compound, case, theory, remark, activation barrier from the adsorbed reactant [eV]
the reaction HCOOH* → HCOO* + H* on Ir(111) precovered with 7.8 CO per nm², 1.03 nm² cell, RPBE//rev-vdW-DF2, "the layer rearranges into a higher form than its reference, and a lower one may exist; the reactant is unbound in this method, so this means little", 0.51
the reaction (CH3)2NNH2* → CH3N(CH2)NH2* + H* on Rh(111) precovered with 1.9 (Cp) per nm², 1.57 nm² cell, rev-vdW-DF2, this method missed its lab check on clean surfaces' barriers, 0.72
the reaction CH3CH(CH3)OH* → CH3CH(CH2)OH* + H* on Ru(0001) precovered with 1.3 dmpd per nm², "1.59 nm² cell, dmpd: 2,4-dimethylpentadienyl", optB88-vdW//rev-vdW-DF2, the same calculation in rev-vdW-DF2 missed its lab check on clean surfaces' barriers, 0.82
surface reaction CH₃CH(CH₃)OH(ads) → CH₃CH(CH₃)O(ads) + H(ads) on Mo(110) precovered with 2.3 ethylcyclopentadienyl groups per nm², 1.75 nm² cell, rev-vdW-DF2, this method missed its lab check on clean surfaces' barriers, 0.27
dissociation of adsorbed SiIOC(CH₃)(CHC(CH₃)(O)) into adsorbed acetylacetonate (acac) and adsorbed SiI on the Co/Si-terminated (110) surface of CoSi₂, acac: acetylacetonate, optB88-vdW//rev-vdW-DF2, "the same calculation in rev-vdW-DF2 missed its lab check; the saddle has no imaginary mode on a rigid slab; the surface itself rearranges; the barrier may be too low, as DFT didn't follow the whole path", 0.31
the reaction Zr(MeCp)2* → Zr(MeCp)* + (MeCp)* on Si-terminated ZrSi2(021) (axes c < a < b), -, rev-vdW-DF2, this method missed its lab check; DFT didn't follow the whole path, 1.17
reaction Ni(CH2CHCH2)(Cp)* → Ni(cyclo[CCHCHCHCH])(CH2CHCH2)* + H* on Si-terminated NiSi2(111) precovered with 5.2 CH2CHCH2 per nm², 1.15 nm² cell, optB88-vdW//rev-vdW-DF2, the same calculation in rev-vdW-DF2 missed its lab check on clean surfaces' barriers; the surface itself rearranges; the layer rearranges into a lower form than its reference; the layer has a lower arrangement that the search missed; the saddle has no imaginary mode on a rigid slab; counts from the reactant's rearranged layer; the search may have missed a lower arrangement of the layer; a lower path may have been missed, 2.65
decomposition Ti(CH₃)Cl₂* → TiCl₂* + CH₃* on Si/Ti-terminated C54-structured TiSi₂(131) (axes a < b < c), -, r2SCAN+rVV10//rev-vdW-DF2, the same calculation in rev-vdW-DF2 missed its lab check, 0.33